Computed values

compound & symmetry & system & theory & result \\
\hline
monoclinic ordered Sn0.5Si0.5O2 & P2_1 & ε_biax = +2% in the (001) plane & DFT (PBE) & calculated minimum vertical band gap 2.959 eV \\
hexagonal GaLuO3 & P6_3/mmc & sheared by +1.5% between the [0001] and [11-20] axes & HSE06@PBE & calculated minimum vertical band gap 4.272 eV \\
NaGaOTe & R3m & at 2 GPa & MACE-MPA-0 (machine-learned potential) & volume 17.6 Å^3/atom \\
trigonal Mg3SeTe2 & P-3m1 & - & DFT (PBEsol) & volume 23.9 Å^3/atom \\
monoclinic Al5Ga2As7 & C2 & ε_biax = +1.5% in the (100) plane & GFN1-xTB (tight binding) & elastic strain energy 2.707 meV per atom; avg. in-plane stress (+ = tension) 1.266 GPa \\
monoclinic Fe2CdSr3O6 & C2/m & - & PW91 & volume 14.5 Å^3/atom \\
rhombohedral Sn3HgS4 & R-3m & - & DFT (PBE) & crystal density 5.891 g/cm3; average distance from each atom to its closest neighbor 2.879 Å; cell length a 4.111 Å; c-axis length 39.57 Å; average nearest-neighbor distance at the 6-coordinate Hg site 2.852 Å \\
ZrVTa2Si2 & Amm2 & at 6 GPa & DFT-LDA & volume 15.2 Å^3/atom \\